ordered GeSe0.75S0.25 in P-1, substitutional molybdenum impurity at the germanium site (Mo_Ge), ordered alloy, 2i site coordinated by 1 S and 2 Se, mean distance 2.53 Å by hybrid DFT (HSE06) (remark: less sure for a partly filled d or f shell; a charge may not be stable) → (1-/2-) charge transition level above the VBM 1.32 eV, (1-/2-) charge transition level below the CBM 0.14 eV
C on Si's site with added F near the interface of nitrided SiO2 on the polar faces of 4H-SiC, 3.2 Å deep on the 4H-SiC side of interface 1, nitrided SiO2/Si-face 4H-SiC(0001) by DFT (r2SCAN) (remark: one site in one model; the passivant doesn't stay bonded at the defect; not checked against measurements) → energy required to remove the F atom to a free neutral atom at fixed defect charge +1 2.13 eV, Eb(F) (free-atom reference, EF = EV of 4H-SiC, positive if bound) 2.13 eV
gaseous WOCl4(C2H4), name: tetrachloro(ethylene)oxotungsten by binary-encounter-Bethe (BEB) theory on G0W0 levels//ωB97X-D3(BJ) (remark: not checked against measurements) → kiz (Maxwellian, Te = 2 eV) 4.2e-16 m³/s, kiz (Maxwellian, Te = 3 eV) 4.2e-15 m³/s, kiz (Maxwellian, Te = 5 eV) 3.1e-14 m³/s, kiz (Maxwellian, Te = 10 eV) 1.7e-13 m³/s
intermetallic Al3Ti in I4/mmm, freestanding NW (wire axis ∥ [110], D = 0.47 nm), D0₂₂ structure, 6 atoms per repeat, Al4Ti2, 300 K, current along the wire axis by DFT (r2SCAN) (remark: not checked against measurements; partly reconstructed from the ideal cut; magnetic here, unlike the bulk, perhaps spuriously; another spin state competes; gapped, so only thermal carriers conduct and the value is very unsure) → ballistic conductance 0.0040 G₀, ballistic conductance per unit cross-sectional area 0.0018 ×10¹⁵ S/m², ballistic conductance per unit area relative to bulk 0.0036, conductivity relative to bulk at the same constant relaxation time 0.0010
gaseous CH2CN, name: cyanomethyl radical by binary-encounter-Bethe (BEB) theory on G0W0 levels//ωB97X-D3(BJ) (remark: not checked against measurements) → total ionization cross section at an incident electron energy of 12 eV 0.0898 Å², total ionization cross section at an incident electron energy of 15 eV 0.534 Å², total ionization cross section at an incident electron energy of 20 eV 1.72 Å², total ionization cross section at an incident electron energy of 30 eV 3.64 Å², total ionization cross section at an incident electron energy of 50 eV 5.38 Å², total ionization cross section at an incident electron energy of 70 eV 5.83 Å²
polar Pca2₁ phase of HfO2 with 6.25 cat.% Ba and compensating vacancies on 3.12% of O sites, (111) film, -2% biaxial strain, one Hf30Ba2O62 SQS by DFT (LDA) (remark: not checked against measurements) → lattice parameter a 5.187 Å, lattice constant b 4.931 Å, unit-cell dimension along the c axis 5.015 Å
wurtzite GaN in P63mc, Ge on Ga's site next to Li on Ga's site, charge +1, spin 1, about C1 symmetry, nucleus: Ga with 4 N at 1.93 to 1.95 Å, 1.95 Å from the atom with the most spin by PBEsol on HSE06 geometries (remark: the isotropic part lacks core polarization) → gallium-69 contact hyperfine constant -36.0 MHz, ⁶⁹Ga anisotropic hyperfine parameter b (A∥ = a + 2b) -0.97 MHz
Si0.75Ge0.25(001) channel strained to Si with HfO2/SiO2 as gate dielectric, O atom (bonded to 2 Si at 1.61 to 1.64 Å with an angle of 132°; 4.2 Å from the defect's centre; 0.8 Å into the amorphous SiO2 from the Si0.75Ge0.25/SiO2 interface at the channel's upper face) at a Si vacancy with added 2 H (charge -1; spin moment 1 μB; 2.5 Å into the Si0.75Ge0.25 from the Si0.75Ge0.25/SiO2 interface at the channel's upper face) in a stack by PBEsol ΔSCF on HSE06 geometries (remark: atoms' shifts narrowly missed their lab check; one small model of the interface; the alloy is an ordered stand-in; the mean of any spin-split line) → change in the same atom's O 1s binding energy on introducing the defect -0.09 eV